Simulation summary

compound & space group & case & method & remark & result \\
\hline
Bi1 Mg1 Pt6 & P4/mmm & neutral bismuth antisite on the platinum site (next to 4 Bi and 8 Pt), supercell size: 32 atoms & BEEF-vdW & - & electronic density of states near the Fermi level (within about 0.4 eV) 0.604 states/eV per atom \\
ordered PdIn$_{0.75}$Al$_{0.25}$ & R3 & zinc-for-indium substitution, on 1 of 12 sublattice sites & PBEsol & - & electronic density of states near the Fermi level (within about 0.4 eV) 0.346 states/eV per atom \\
Pt2Ni4Al5Ga & Imm2 & middle pair & r²SCAN & - & electronic density of states near the Fermi level (within about 0.4 eV) 0.392 states/eV per atom; pair interaction energy E$_{int}$ (negative values indicate attraction) 0.162 eV \\
CaPd2Ga3 & P6/mmm & - & PBEsol & - & electronic density of states near the Fermi level (within about 0.4 eV) 0.432 states/eV per atom \\
Ca5 In1 Si2 & Fmmm & neutral interstitial nitrogen, supercell size: 32 atoms & MS0 & - & electronic density of states near the Fermi level (within about 0.4 eV) 0.507 states/eV per atom \\
Co6 Ge3 Mn1 V2 & Immm & - & r2SCAN+rVV10 & - & electronic density of states near the Fermi level (within about 0.4 eV) 0.357 states/eV per atom; DOS spin polarization near E$_{F}$ 95.45 %; maximum spin magnetic moment on a single atom 3.604 μB \\
orthorhombic NiGe & Pnma & (010) surface, 5.1 Å film & r²SCAN & - & electronic density of states near the Fermi level (within about 0.4 eV) 0.521 states/eV per atom \\
MoFe2Co2 & P-1 & - & SOGGA & - & electronic density of states near the Fermi level (within about 0.4 eV) 1.150 states/eV per atom; DOS spin polarization near E$_{F}$ -42.59 %; maximum spin magnetic moment on a single atom 2.398 μB \\
Co4 Fe3 Ni5 & P2/m & copper-for-nickel substitution (site 1 of 3), on 1 of 10 sublattice sites & r²SCAN & - & electronic density of states near the Fermi level (within about 0.4 eV) 0.634 states/eV per atom; DOS spin polarization near E$_{F}$ -57.63 %; total spin magnetic moment of the cell 37.58 μB; maximum spin magnetic moment on a single atom 3.061 μB \\
S1 Zr1 & P4/nmm & magnesium-for-zirconium substitution, on 1 of 16 sublattice sites & vdW-DF3-opt2 & - & electronic density of states near the Fermi level (within about 0.4 eV) 0.564 states/eV per atom \\
Ba2 P1 Pd6 Sn1 & R-3m & - & LDA & doubtful: the average over energy may be far from the value at the Fermi level itself, and can even change the other way & electronic density of states near the Fermi level (within about 0.4 eV) 0.392 states/eV per atom \\
C4 Cr1 Ta3 & P4/mmm & molybdenum-for-chromium substitution, on 1 of 4 sublattice sites & r²SCAN & doubtful & electronic density of states near the Fermi level (within about 0.4 eV) 0.330 states/eV per atom; DOS spin polarization near E$_{F}$ 12.44 %; total spin magnetic moment of the cell 6.702 μB; maximum spin magnetic moment on a single atom 2.566 μB \\
As1 Ca2 Rh3 & R-3m & neutral vacancy on the arsenic sublattice, supercell size: 24 atoms & PBEsol & - & electronic density of states near the Fermi level (within about 0.4 eV) 0.611 states/eV per atom \\
Au1 In1 Pd2 & P4/mmm & neutral interstitial hydrogen, supercell size: 32 atoms & r2SCAN+SOC & - & electronic density of states near the Fermi level (within about 0.4 eV) 0.199 states/eV per atom \\
C3 Cu2 S3 & P-1 & - & HSE06 & doubtful: the cells may be in different spin or electronic states, so their differences needn't come from the stated change & electronic density of states near the Fermi level (within about 0.4 eV) 0.114 states/eV per atom \\
VMoPtNi & Pmmm & Nb substituting for V, 1 in 8 & HSE06 & - & electronic density of states near the Fermi level (within about 0.4 eV) 0.601 states/eV per atom \\
NbW3Se4Te4 & P3m1 & - & HISS & doubtful & electronic density of states near the Fermi level (within about 0.4 eV) 0.195 states/eV per atom \\
TiMo3S5Se3 & P3m1 & P substituting for Se (site 3 of 3), 1 in 9 & GFN1-xTB (tight binding) & doubtful: it relaxed to a cell whose proportions differ from the given one's by over 8% & electronic density of states near the Fermi level (within about 0.4 eV) 0.436 states/eV per atom \\
IrNi & R-3m & Pt substituting for Ni, 1 in 16 & r2SCAN+rVV10 & - & electronic density of states near the Fermi level (within about 0.4 eV) 1.337 states/eV per atom \\
MnPt3Ni8 & P2/m & - & PBEsol & - & electronic density of states near the Fermi level (within about 0.4 eV) 1.424 states/eV per atom; DOS spin polarization near E$_{F}$ -30.79 %; maximum spin magnetic moment on a single atom 3.171 μB \\
C6 Ti5 Zr1 & P-3m1 & vanadium-for-titanium substitution (site 1 of 3), 20% V substitution & AM05 & - & electronic density of states near the Fermi level (within about 0.4 eV) 0.251 states/eV per atom \\
LaYAuSi3 & Fmmm & - & PBEsol & - & electronic density of states near the Fermi level (within about 0.4 eV) 0.347 states/eV per atom \\
Ge1 Ni2 Pd2 Si1 & P4mm & neutral germanium antisite on the palladium site (next to 4 Ge, 4 Ni, 4 Pd and 1 Si), supercell size: 24 atoms & r²SCAN & - & electronic density of states near the Fermi level (within about 0.4 eV) 0.340 states/eV per atom \\
La2Ni4GeSb3 & P-4m2 & As substituting for Sb (4-fold site), 1 in 12 & HSE06 & - & electronic density of states near the Fermi level (within about 0.4 eV) 0.389 states/eV per atom \\